When tin on the chromium site in InCrO2Cl2 (space group Pmm2, orthorhombic) (1 in every 4 substituted) is calculated with rev-vdW-DF2, the a is 3.474 Å, the lattice constant b is 3.986 Å, the unit-cell parameter c is 8.080 Å, the ⟨d_NN⟩ (dopant site, 4-fold coordination) is 2.335 Å and the volume change per atom is 5.241 %.
When ordered Sn0.5Si0.5HfO4 (space group Pmmm, orthorhombic) is calculated with DFT (PBE), the calculated density is 7.521 g/cm3, the mean nearest-neighbour (NN) spacing is 1.982 Å, the a is 3.107 Å, the lattice constant b is 6.650 Å, the unit-cell parameter c is 6.752 Å and the mean interatomic distance between hafnium and its 6 nearest neighbouring atoms is 2.067 Å.
We ran MACE-MPA-0 (machine-learned potential) on a neutral vacant nitrogen site (site 6 of 8) in ordered Ge2.5Si0.5N4 (space group Pm, monoclinic) (28-atom cell, μ_i = μ_i(pure element)) and found that its energy of formation is 1.92 eV.
We ran r2SCAN meta-GGA on a C54 titanium disilicide(001) slab (space group Fddd, orthorhombic) (d_slab = 10.7 Å) and found that its density of states within about 0.2 eV of the Fermi energy is 0.538 states/eV per atom.
We ran DFT (PBEsol) on the (001) surface plane of strontium calcium silicide SrCaSi (space group Pnma, orthorhombic) (d_slab = 4.5 Å) and found that its surface energy γ is 0.54 J/m2.
When germanium on the silicon site (site 1 of 2) in magnesium metasilicate (space group Imm2, orthorhombic) (1 in every 6 substituted) is calculated with DFT (PBE), the theoretical largest E_g near the Fermi energy is 4.023 eV and the theoretical HOMO-LUMO gap is 4.023 eV. In the lab, undoped MgSiO3 (enstatite, Pbca) shows a band gap of 8.8 eV (300 K, normal-incidence specular reflectance).
We ran r2SCAN meta-GGA on a neutral vacant arsenic site in cristobalite-type boron arsenate (30 atoms per supercell) and found that its mean radial displacement of the defect's first coordination shell (positive outward) is -0.297 Å and its max. displacement of host atoms is 1.015 Å.
We ran PBE+D3 on a sheet of Sb2SSeTe (space group R3m) (3 layers) (remark: doubtful) and found that its ionization energy is 4.74 eV.
When an antifluorite lithium sulfide(110) slab (d_slab = 10.1 Å) is calculated with DFT (PBE), the mean nearest-neighbour (NN) spacing is 2.419 Å, the distance between the top and bottom atomic planes of the slab is 7.980 Å and the closest atom–atom distance is 2.387 Å.
When the (100) surface plane of yttrium bismuth oxide Y2BiO2 (space group I4/mmm, tetragonal) (d_slab = 7.8 Å) is calculated with DFT (PBE), the mean nearest-neighbour (NN) spacing is 2.371 Å, the distance between the top and bottom atomic planes of the slab is 5.916 Å and the closest atom–atom distance is 2.122 Å.
When platinum on the gold site in intermetallic AuAg3 (space group P-6m2, hexagonal) (dopant: Pt, 25%) is calculated with WC (remark: doubtful), the density of states within about 0.4 eV of the Fermi energy is 0.310 states/eV per atom.
When the (001) surface of Ir2Co3 (space group Immm) (19.4 Å film) is calculated with DFT (PBE), the total magnetic moment per atom is 1.07 μB/atom.